Simulation summary

AlCl3···HN(CH3)2 reactant complex on the gas-phase protonolysis pathway to Al(N(CH3)2)Cl2 + HCl, 2S+1 = 1 by ωB97X-D3(BJ) -> relative entropy at 298 K and 1 bar (vs. separated reactants) -166.7 J/(mol K), sum of Hirshfeld atomic charges Σq over the fragment from reactant 1 -0.35 e
reactant-complex minimum on the gas-phase potential energy surface for CH3CH2SH + Si(OH)(OSiH3)3 → H2O + Si(OSiH3)3(SCH2CH3), singlet; second reactant: a molecular model of a lone silanol; surface modeled: silica by ωB97X-D3(BJ) -> relative entropy at 298 K and 1 bar (vs. separated reactants) -184.4 J/(mol K), sum of Hirshfeld atomic charges Σq over the fragment from reactant 1 0.11 e
reactant complex of the gas-phase ligand exchange SiH3N(CH3)2 + AlH3 → SiH4 + AlH2(N(CH3)2), 2S+1 = 1 by ωB97X-D3(BJ) -> relative entropy at 298 K and 1 bar (vs. separated reactants) -156.1 J/(mol K), sum of Hirshfeld atomic charges Σq over the fragment from reactant 1 0.30 e
reactant complex (RC) for the addition reaction WOCl4 + NH3 → W(NH2)(OH)Cl4 in the gas phase, 2S+1 = 1 by ωB97X-D3(BJ) -> relative entropy at 298 K and 1 bar (vs. separated reactants) -135.0 J/(mol K), sum of Hirshfeld atomic charges Σq over the fragment from reactant 1 -0.30 e
reactant-complex minimum on the gas-phase potential energy surface for HfCl4 + SiH3OH → Hf(OSiH3)Cl3 + HCl, singlet; second reactant: a molecular model of a lone silanol, in its smallest model; surface modeled: silica by ωB97X-D3(BJ) -> relative entropy at 298 K and 1 bar (vs. separated reactants) -144.7 J/(mol K), sum of Hirshfeld atomic charges Σq over the fragment from reactant 1 -0.18 e
reactant complex of the gas-phase oxidative addition CoCp(CO) + CH3OH → CoH(CH3O)Cp(CO), spin triplet by ωB97X-D3(BJ) -> relative entropy at 298 K and 1 bar (vs. separated reactants) -139.0 J/(mol K), sum of Hirshfeld atomic charges Σq over the fragment from reactant 1 -0.17 e, Nα − Nβ on the first reactant fragment 1.95
post-reaction complex for the gas-phase ligand metathesis IrCl3 + AlH3 → IrHCl2 + AlH2Cl, spin triplet by ωB97X-D3(BJ) -> relative entropy at 298 K and 1 bar (vs. separated reactants) -142.4 J/(mol K), length of the additional Ir-Al bond between the two reactants 2.62 Å, Mayer bond order (MBO) of the additional Ir–Al bond linking the reactants 0.40, length of the additional Ir-H bond between the two reactants 1.63 Å, Mayer bond order (MBO) of the additional Ir–H bond linking the reactants 0.61, length of the additional Cl-Al bond between the two reactants 2.23 Å
exit-channel complex of the protolysis MoF6(g) + H2O2(g) → Mo(OOH)F5(g) + HF(g), 2S+1 = 1 by ωB97X-D3(BJ) -> relative entropy at 298 K and 1 bar (vs. separated reactants) -145.4 J/(mol K), sum of Hirshfeld atomic charges Σq over the fragment from reactant 1 -0.16 e
reactant complex of the gas-phase abstraction Ru(cymene)(chd) + H → Ru(cyclo[C(CH(CH2)(CH3))CHCHC(CH3)CHCH])(chd) + H2, doublet; chd: 1,3-cyclohexadiene, cymene: p-cymene by ωB97X-D3(BJ) -> relative entropy at 298 K and 1 bar (vs. separated reactants) -99.0 J/(mol K), length of the additional Ru-H bond between the two reactants 1.62 Å, Mayer bond order (MBO) of the additional Ru–H bond linking the reactants 0.84, sum of Hirshfeld atomic charges Σq over the fragment from reactant 1 0.10 e, Nα − Nβ on the first reactant fragment 0.91
encounter complex in the gas-phase protolytic reaction of Ga(CH3)3 with N2H4 yielding Ga(NH2NH)(CH3)2 and CH4, 2S+1 = 1 by ωB97X-D3(BJ) -> relative entropy at 298 K and 1 bar (vs. separated reactants) -152.3 J/(mol K), sum of Hirshfeld atomic charges Σq over the fragment from reactant 1 -0.26 e
product-side complex along the gas-phase abstraction path from InF3 + SiCl3 to InF2 + SiCl3F, S = 1/2 by ωB97X-D3(BJ) -> relative entropy at 298 K and 1 bar (vs. separated reactants) -147.9 J/(mol K), sum of Hirshfeld atomic charges Σq over the fragment from reactant 1 -0.25 e, Nα − Nβ on the first reactant fragment 1.00
the reactant complex of the gas-phase abstraction Ru(EtCp)(dmpd) + OH → Ru(cyclo[C(CHCH3)CHCHCHCH])(dmpd) + H2O, doublet; dmpd: 2,4-dimethylpentadienyl by ωB97X-D3(BJ) -> relative entropy at 298 K and 1 bar (vs. separated reactants) -135.3 J/(mol K), length of the additional Ru-O bond between the two reactants 2.57 Å, Mayer bond order (MBO) of the additional Ru–O bond linking the reactants 0.43, sum of Hirshfeld atomic charges Σq over the fragment from reactant 1 0.27 e, Nα − Nβ on the first reactant fragment 0.48